Al(CH3)2Cl on Al/Ir-terminated IrAl(110) with 15.6 preadsorbed Ir atoms per nm², lateral cell area: 1.02 nm² by rev-vdW-DF2 (remark: a bond is so stretched that an adsorbate may be little more than its pieces; an adsorbed state may be short-lived; it may split as it lands) => shortest interfacial Al–Ir bond, adsorbate Al to surface Ir 2.44 Å, shortest interfacial C–Ir bond, adsorbate C to surface Ir 2.12 Å, shortest interfacial H–Ir bond, adsorbate H to surface Ir 1.93 Å, shortest interfacial Cl–Ir bond, adsorbate Cl to surface Ir 2.48 Å, d_C–H of the adsorbed species 1.16 Å, d_Al–C of the adsorbed species 1.95 Å